First-principles data

Se substituting for Cl in TlCl (Cmcm) (1 in 12) was studied in r2SCAN meta-GGA, where its energy of substitution equals 2.61 eV.
Within DFT (PBE), a gallium atom occupying a beryllium lattice site in Be4TeO7 (F-43m) (on 1 of 16 sublattice sites) (remark: doubtful) is found to have an energy of substitution of 3.06 eV.
Within DFT-LDA, O substituting for C (site 2 of 2) in C (R-3m) (1 in 64) (remark: doubtful: it includes the strain energy of another functional's geometry) is found to have an energy of substitution of 2.27 eV.
Within MACE-MPA-0 (machine-learned potential), a germanium atom occupying an arsenic lattice site in SrMn2As2 (strontium manganese arsenide) (P-3m1) (on 1 of 12 sublattice sites) (remark: not the ground state) is found to have an energy of substitution of 0.87 eV.
A phosphorus atom occupying a selenium lattice site in Mg4SeTe3 (P-4m2) (on 1 of 4 sublattice sites) was studied in DFT (PBEsol), where its energy of substitution equals 2.70 eV.
A bromine atom occupying a sulfur lattice site in NiPS (P213) (on 1 of 8 sublattice sites) was studied in SevenNet-l3i5 (machine-learned potential), where its energy of substitution equals 1.05 eV.
Within DFT (PBE), a lithium atom occupying a magnesium lattice site in CaMg2S3O12 (P63/m) (on 1 of 4 sublattice sites) is found to have an energy of substitution of 3.71 eV.
A lead atom occupying an aluminum lattice site in GaAlN2 (gallium aluminum nitride) (C222) (biaxially strained by -0.5% in the (110) plane ({100} in cubic notation), substituted fraction 1/8) was studied in SevenNet-0 (machine-learned potential), where its energy of substitution equals 5.79 eV.
A gold atom occupying a platinum lattice site in Ir-Pt compound Ir3Pt (Cmmm) (on 1 of 8 sublattice sites) was studied in vdW-DF-cx (remark: doubtful: it includes the strain energy of another functional's geometry), where its energy of substitution equals 1.12 eV.
Within r2SCAN meta-GGA, a bromine atom occupying a selenium lattice site (next to 3 Bi) in a sheet of Bi3SbSe3Te3 (on 1 of 6 sublattice sites) is found to have an energy of substitution of 0.08 eV.
An arsenic atom occupying a germanium lattice site in Si3C2Ge (I-4m2) (on 1 of 5 sublattice sites) was studied in DFT-LDA, where its energy of substitution equals 0.09 eV.
Within PET-OMat-S (machine-learned potential), Zn substituting for Ag in rock-salt AgBr (Fm-3m) (1 in 16) is found to have an energy of substitution of -0.06 eV.
A sulfur atom occupying a nitrogen lattice site in cubic ZrN (on 1 of 16 sublattice sites) was studied in DFT-LDA (remark: doubtful: it includes the strain energy of another functional's geometry), where its energy of substitution equals 2.62 eV.
Within DFT (PBEsol), an iron atom occupying a copper lattice site in Al-Cu compound AlCu (P4/mmm) (biaxial ε_∥ = +1.5% on (001), doping level 1/16) is found to have an energy of substitution of -1.15 eV.
A magnesium atom occupying a tin lattice site (site 5 of 5) in Si6GeSn5 (P3m1) (on 1 of 15 sublattice sites) was studied in rev-vdW-DF2 (remark: doubtful: it includes the strain energy of another functional's geometry), where its energy of substitution equals 0.91 eV.
Mg substituting for Si (site 1 of 8) in Ge2Si4C (Cm) (1 in 16) was studied in DFT-LDA (remark: doubtful), where its energy of substitution equals 1.56 eV.